Formula; Symmetry; Case; Method; Remark; Result
NaCu2AsTe4; I-42m; -; PBEsol; -; formation energy -0.09 eV per atom
Ba3 In1 O1; No. 221; -; revTPSS; doubtful: it includes the strain energy of another functional's geometry; formation energy -1.26 eV per atom
Ba2 Mg2 O2 Se1 Te1; No. 156; -; PBEsol; -; elastic Debye temperature 249.2 K
NbPd2; Immm; -1% biaxial strain in the (100) plane; optB88-vdW; -; calculated band gap 0.00 eV